Computed values

| Formula | Space group | Case | Method | Remark | Ionization energy [eV] |
|---|---|---|---|---|---|
| c-silicon(001) slab | - | d<sub>slab</sub> = 6.8 Å, hydrogen termination | PBEsol | - | 5.2 |
| CuTe2Br | P21/c | (010) surface, 9.6 Å film | PBE | - | 5.4 |
| MgLiBi | F-43m | (110) surface, 9.2 Å film | PBE+D3(BJ) | doubtful: the cells may differ in a second way, such as a distortion that only some of them made, so their differences needn't come from the stated change | 4.0 |
| ordered MoSe<sub>0.5</sub>S<sub>0.5</sub>Te | - | ultrathin sheet | PBEsol | doubtful | 5.7 |
| ordered ZnS<sub>0.25</sub>Se<sub>0.75</sub>(11-20) slab | R3m, no. 160 | t<sub>film</sub> = 5.9 Å | r2SCAN | - | 6.0 |
| HgYCsSe<sub>3</sub>(110) slab | Cmcm, no. 63 | t<sub>film</sub> = 8.1 Å | rev-vdW-DF2 | - | 5.2 |
| ordered AlP<sub>0.5</sub>As<sub>0.5</sub>(11-20) slab | R3m, no. 160 | t<sub>film</sub> = 11.9 Å | LDA | - | 5.7 |
| ordered Zr<sub>0.5</sub>Ti<sub>0.5</sub>O<sub>2</sub>(110) slab | C2/m, no. 12 | t<sub>film</sub> = 3.7 Å | r2SCAN | - | 7.7 |
| AlGaInSb<sub>3</sub>(010) slab | Imm2, no. 44 | t<sub>film</sub> = 8.9 Å | PBEsol | - | 4.6 |
| Sb4Se3Te3 | C2/m | (010) surface, 4.1 Å film | PBE | - | 5.1 |
| ScBi<sub>2</sub>SbSe<sub>2</sub>Te<sub>4</sub> | - | ultrathin sheet | r2SCAN | doubtful | 5.6 |
| In4Se2TeS | - | sheet | HSE06 | doubtful | 6.2 |
| PbFCl-type SrFBr(100) slab | - | t<sub>film</sub> = 4.2 Å | HSE06@PBE | - | 7.9 |
| yttrium niobate(001) slab | P2/c, no. 13 | t<sub>film</sub> = 7.9 Å | PBE0@PBE | - | 8.8 |
| ordered WS<sub>1.5</sub>Se<sub>0.5</sub> | Cm, no. 8 | ultrathin sheet, layer count 2 | PBE+D3(BJ) | doubtful | 5.5 |
| Sn<sub>4</sub>C<sub>3</sub>Ge(11-20) slab | R3m, no. 160 | t<sub>film</sub> = 7.5 Å | r2SCAN | - | 4.7 |